- orthorhombic O$_{6}$PbSrTi$_{2}$ in Pmm2, strained +1.5% in shear between [001] and [100]: HSEsol computed minimum direct band gap 3.512 eV
- BiMnSbSe$_{4}$, two-dimensional (2D) nanosheet: LAK (remark: doubtful) E$_{vac}$ − E$_{CBM}$ 4.00 eV
- monoclinic AlGa$_{5}$P$_{6}$ in Pm, (001) plane strained biaxially by +3%: PBEsol volume per atom 21.1 Å³ per atom
- trigonal Cd$_{2}$S$_{5}$Se$_{3}$Zn$_{6}$ in P3m1, (11$\bar{2}$0) plane strained biaxially by +0.5%: PBEsol computed band gap 0.71 eV
- Hf2CN in C2/m, -3% uniaxial strain along [100], other dimensions held: PET-OMat-S (machine-learned potential) strain energy per atom 15.97 meV atom⁻¹, uniaxial normal stress (compression negative) -14.47 GPa
- Li3AgAuH5 in Imm2: PBE+D3(BJ) (remark: doubtful) harmonic mean of the directional hole effective masses 0.816 m_e
- monoclinic As$_{2}$In$_{4}$PSb in Cm: PBEsol mean In-site bond distance (CN = 4) 2.664 Å
- orthorhombic AgCu$_{2}$Sn in Amm2, (100) plane strained biaxially by -1.5%: PET-MAD-S 1.6 (machine-learned potential) strain energy per atom 3.120 meV atom⁻¹, average in-plane stress (σ$_{xx}$ + σ$_{yy}$)/2 (tensile > 0) -2.111 GPa
- Hf2Si2PI in P4mm, -2% uniaxial strain along [001]: AM05 N(E) within ~0.2 eV of E$_{F}$ 0.201 states/eV per atom
- trigonal AsGa$_{3}$P$_{2}$ in P3m1: PBE+D3(BJ) (remark: doubtful) average electron effective mass 0.10 m_e
- Al2AsSbO8 in P222: PBE+D3(BJ) computed minimum direct band gap 2.562 eV
- orthorhombic Nb$_{2}$Si$_{4}$TiZr in Pmm2: AM05 N(E) within ~0.2 eV of E$_{F}$ 0.511 states/eV per atom
- willemite-II silicon nitride: GFN1-xTB (tight binding) average electron effective mass 0.77 m_e [observed: Si3N4 (amorphous): electron mass = 0.5 m_e (film, approximate value)]
- tetragonal ordered Sc$_{0.75}$Al$_{0.25}$N in P4/mmm: PBEsol B$_{0}$ 216 GPa
- monoclinic AlAs$_{5}$BIn$_{4}$P in Cm: PBEsol volume per atom 24.0 Å³ per atom
- orthorhombic InN$_{3}$Sc$_{2}$ in Immm, -2% uniaxial deformation along [010]: LDA harmonic mean of the directional hole effective masses 0.483 m_e